{"formula": "zinc-blende Ge0.5Si0.5", "sg": "F-43m", "case": "hydrogen in an interstitial position (H_i), ordered approximant, net defect charge +1 e, e-ph scattering omitted", "xc": "HSE06 (partly with r2SCAN force constants) + T-matrix and Boltzmann transport", "remark": "the same calculation in r2SCAN missed its lab check on dopants that give free carriers; the real, disordered material conducts heat much less well; rough, as an atom is too loosely held to be harmonic", "κph (T = 300 K, n_def = 1 × 10¹⁷ cm⁻³) [W/m·K]": 133, "κph (T = 300 K, n_def = 1 × 10¹⁸ cm⁻³) [W/m·K]": 131, "phononic thermal conductivity at 300 K with 1 × 10¹⁹ defects per cubic centimetre [W/m·K]": 120, "lattice heat conductivity for 1 × 10²⁰ defects per cubic centimetre at 300 K [W/m·K]": 86.2, "lattice thermal conductivity κL (300 K, 1e21 defects/cm³) [W/m·K]": 43.3}
{"formula": "3C-SiC", "sg": "F-43m", "case": "Ni on C's site, charge +2, Ni relaxed off the site, like an interstitial beside a vacancy, no free-carrier scattering, 1e20 defects/cm³", "xc": "PBEsol (partly with r2SCAN force constants) + T-matrix and Boltzmann transport", "remark": "the same calculation in r2SCAN missed its lab check on dopants that give free carriers; the defect's scattering is probably a little low; may not be converged in the phonon mesh; from a small supercell, whose images affect the defect strongly", "κ_lat at 300 K with the defect modeled as a pure force-constant perturbation [W/m·K]": 187}
{"formula": "indium arsenide", "case": "arsenic vacancies, charge state +1, free-carrier scattering neglected", "xc": "PBEsol (partly with r2SCAN force constants) + T-matrix and Boltzmann transport", "remark": "the same calculation in r2SCAN missed its lab check on dopants that give free carriers; the defect's scattering is probably a little low; the host's gap nearly or wholly closes in this functional; a lower structure may have been missed; this charge state may not be the stable one", "κph (T = 300 K, n_def = 1 × 10¹⁷ cm⁻³) [W/m·K]": 20.6, "κph (T = 300 K, n_def = 1 × 10¹⁸ cm⁻³) [W/m·K]": 19.2, "phononic thermal conductivity at 300 K with 1 × 10¹⁹ defects per cubic centimetre [W/m·K]": 14.1, "lattice heat conductivity for 1 × 10²⁰ defects per cubic centimetre at 300 K [W/m·K]": 6.91, "lattice thermal conductivity κL (300 K, 1e21 defects/cm³) [W/m·K]": 2.68}
{"formula": "β-gallium oxide", "case": "tin substitutional on gallium (SnGa), octahedral Ga site, +1 charge state, free-carrier scattering neglected, defect concentration 1×10²⁰ cm⁻³, directionally averaged", "xc": "HSE06 (partly with r2SCAN force constants) + T-matrix and Boltzmann transport", "remark": "the same calculation in r2SCAN missed its lab check on dopants that give free carriers; the defect's scattering is probably a little low", "kL (T = 300 K, boundary scattering length 20 nm) [W/m·K]": 5.41, "kL (T = 300 K, boundary scattering length 100 nm) [W/m·K]": 8.59, "kL (T = 300 K, boundary scattering length 1000 nm) [W/m·K]": 12.8}
{"formula": "gallium nitride", "case": "arsenic substitutional on nitrogen (AsN), charge state +1, 1 unpaired electron, free-carrier scattering neglected, defect concentration 1×10²⁰ cm⁻³, directionally averaged", "xc": "HSE06 (partly with r2SCAN force constants) + T-matrix and Boltzmann transport", "remark": "the same calculation in r2SCAN missed its lab check on dopants that give free carriers; the defect's scattering is probably a little low; leaves out scattering by the defect's spin or reorientation; rough, as its electronic state depends on the k-points", "κ_lat at 300 K with the defect modeled as a pure force-constant perturbation [W/m·K]": 85.6}
{"formula": "aluminum nitride", "case": "carbon substitutional on aluminum (CAl), 1×10²⁰ cm⁻³ neutral defects, each with 1 unpaired electron and carbon relaxed off-center, averaged over crystal directions", "xc": "r2SCAN + T-matrix and Boltzmann transport", "remark": "this method missed its lab check; leaves out scattering by the defect's spin or reorientation", "lattice thermal conductivity at 300 K with defect scattering from the mass difference only [W/m·K]": 300, "κ_lat at 300 K with the defect modeled as a pure force-constant perturbation [W/m·K]": 184}
{"formula": "gallium phosphide", "case": "hydrogen substitutional on phosphorus (HP), off-centre H configuration with q = +2, phonon–electron scattering omitted", "xc": "r2SCAN + T-matrix and Boltzmann transport", "remark": "this method missed its lab check on dopants that give free carriers; the defect's scattering is probably a little low; rough, as it's largely extrapolated to long waves; rough, as an atom is too loosely held to be harmonic", "lattice thermal conductivity κL (300 K, 1e21 defects/cm³) [W/m·K]": 8.47}
{"formula": "zinc-blende BP", "sg": "F-43m", "case": "O on P's site, charge -1, O relaxed off the site, no free-carrier scattering, 1e20 defects/cm³", "xc": "PBEsol (partly with r2SCAN force constants) + T-matrix and Boltzmann transport", "remark": "the same calculation in r2SCAN missed its lab check on dopants that give free carriers; from a small supercell, whose images affect the defect strongly", "lattice thermal conductivity at 300 K with defect scattering from the mass difference only [W/m·K]": 404, "κ_lat at 300 K with the defect modeled as a pure force-constant perturbation [W/m·K]": 141}
{"formula": "bromellite (beryllium oxide)", "case": "antimony substitutional on beryllium (SbBe), charge state +1, free-carrier scattering neglected, defect concentration 1 × 10²⁰ cm⁻³, directionally averaged", "xc": "PBEsol (partly with r2SCAN force constants) + T-matrix and Boltzmann transport", "remark": "the same calculation in r2SCAN missed its lab check on dopants that give free carriers; the defect's scattering is probably a little low", "kL (T = 300 K, boundary scattering length 20 nm) [W/m·K]": 39.3, "kL (T = 300 K, boundary scattering length 100 nm) [W/m·K]": 74.9, "kL (T = 300 K, boundary scattering length 1000 nm) [W/m·K]": 101}
{"formula": "indium gallium zinc oxide", "sg": "R3m", "case": "antimony substitutional on indium (SbIn), orientationally averaged, ordered configuration, 1×10²⁰ cm⁻³ defects in the +2 charge state, without scattering by free carriers", "xc": "r2SCAN + T-matrix and Boltzmann transport", "remark": "this method missed its lab check on dopants that give free carriers; the defect's scattering is probably a little low; the real, disordered material conducts heat much less well", "κ_lat at 300 K with the defect modeled as a pure force-constant perturbation [W/m·K]": 22.5}
{"formula": "germanium", "case": "substitutional bromine (BrGe), 1E20 defects/cc, defect charge +1, free-carrier scattering off", "xc": "r2SCAN + T-matrix and Boltzmann transport", "remark": "this method missed its lab check on dopants that give free carriers; rough, as its electronic state depends on the k-points; rough, as an atom is too loosely held to be harmonic", "kL (T = 300 K, boundary scattering length 20 nm) [W/m·K]": 6.27, "kL (T = 300 K, boundary scattering length 100 nm) [W/m·K]": 10.6, "kL (T = 300 K, boundary scattering length 1000 nm) [W/m·K]": 15.7}
{"formula": "carbon", "sg": "Fd-3m", "case": "substitutional oxygen (OC), defect charge -1, spin moment 1 μB, phonon-electron scattering not included", "xc": "r2SCAN + T-matrix and Boltzmann transport", "remark": "this method missed its lab check on dopants that give free carriers; leaves out scattering by the defect's spin or reorientation; rough, as its spin state depends on the k-points", "κph (T = 300 K, n_def = 1 × 10¹⁷ cm⁻³) [W/m·K]": 2330, "κph (T = 300 K, n_def = 1 × 10¹⁸ cm⁻³) [W/m·K]": 2200, "phononic thermal conductivity at 300 K with 1 × 10¹⁹ defects per cubic centimetre [W/m·K]": 1580, "lattice heat conductivity for 1 × 10²⁰ defects per cubic centimetre at 300 K [W/m·K]": 692, "lattice thermal conductivity κL (300 K, 1e21 defects/cm³) [W/m·K]": 259}
{"formula": "monoclinic HfO2", "sg": "P21/c", "case": "Zr on Hf's site, neutral, 1e20 defects/cm³, axes a < b < c", "xc": "r2SCAN + T-matrix and Boltzmann transport", "remark": "this method missed its lab check; the host's anharmonic force constants fit less well than usual", "lattice thermal conductivity along the a axis at 300 K [W/m·K]": 12.8, "lattice contribution to the thermal conductivity along [010] at 300 K [W/m·K]": 14.1, "κph (⊥ ab, T = 300 K) [W/m·K]": 10.8}
{"formula": "alpha-alumina", "case": "tin substitutional on aluminum (SnAl), q = -1, w/o free-carrier scattering, directional avg.", "xc": "r2SCAN + T-matrix and Boltzmann transport", "remark": "this method missed its lab check on dopants that give free carriers; the defect's scattering is probably a little low; may not be converged in the phonon mesh", "κph (T = 300 K, n_def = 1 × 10¹⁷ cm⁻³) [W/m·K]": 39.5, "κph (T = 300 K, n_def = 1 × 10¹⁸ cm⁻³) [W/m·K]": 39.2, "phononic thermal conductivity at 300 K with 1 × 10¹⁹ defects per cubic centimetre [W/m·K]": 36.7, "lattice heat conductivity for 1 × 10²⁰ defects per cubic centimetre at 300 K [W/m·K]": 26.5, "lattice thermal conductivity κL (300 K, 1e21 defects/cm³) [W/m·K]": 11.8}
{"formula": "silicon", "case": "substitutional nitrogen (NSi), charge state +1, free-carrier scattering neglected", "xc": "PBEsol (partly with r2SCAN force constants) + T-matrix and Boltzmann transport", "remark": "the same calculation in r2SCAN missed its lab check on dopants that give free carriers", "κph (T = 300 K, n_def = 1 × 10¹⁷ cm⁻³) [W/m·K]": 131, "κph (T = 300 K, n_def = 1 × 10¹⁸ cm⁻³) [W/m·K]": 131, "phononic thermal conductivity at 300 K with 1 × 10¹⁹ defects per cubic centimetre [W/m·K]": 126, "lattice heat conductivity for 1 × 10²⁰ defects per cubic centimetre at 300 K [W/m·K]": 101, "lattice thermal conductivity κL (300 K, 1e21 defects/cm³) [W/m·K]": 60.4}
{"formula": "gallium arsenide", "case": "ruthenium substitutional on gallium (RuGa), 1E20 defects/cc, defect charge +1, free-carrier scattering off", "xc": "HSE06 (partly with r2SCAN force constants) + T-matrix and Boltzmann transport", "remark": "the same calculation in r2SCAN missed its lab check on dopants that give free carriers; the defect's scattering is probably a little low; from a small supercell, whose images affect the defect strongly", "kL (T = 300 K, boundary scattering length 20 nm) [W/m·K]": 6.48, "kL (T = 300 K, boundary scattering length 100 nm) [W/m·K]": 14.2, "kL (T = 300 K, boundary scattering length 1000 nm) [W/m·K]": 27.0}